Y5RhAu4 (P4/mmm, tetragonal), (110) face, slab thickness = 5.0 Å; hybrid DFT (HSE06); work function Φ 3.3 eV
Ti3Zn2Ga (Cmmm, orthorhombic), (100) face, slab thickness = 4.0 Å; hybrid DFT (HSE06); work function Φ 3.8 eV
BaRuRhP2 (I-4m2, tetragonal), (100) face, slab thickness = 5.9 Å; DFT (r2SCAN); work function Φ 3.9 eV
Sc2Te (C2/m, monoclinic), (100) face, slab thickness = 15.0 Å; DFT-PBEsol; work function Φ 3.6 eV